First-principles data

Crystal, Symmetry, System, Theory, Result
Ca5Au2, C2/c, "(001) surface, 7.6 Å film", DFT-r2SCAN, electron work function 2.8 eV
CaAu2GaAl, P4/nmm, -, DFT-HSE06, calculated band gap E_g 0.0 eV
La4YGa5, P4/mmm, -, DFT-r2SCAN, lattice parameter a 3.710 Å; c-axis length 18.84 Å; mass density 6.357 g/cm³; mean nearest-neighbour distance 3.203 Å; shortest interatomic distance d_min 3.086 Å
FePt4, R-3m, -, PBEsol+DMFT, maximum long-time d-shell magnetic moment in the paramagnetic phase 2.738 μ_B; max. instantaneous d moment 2.924 μ_B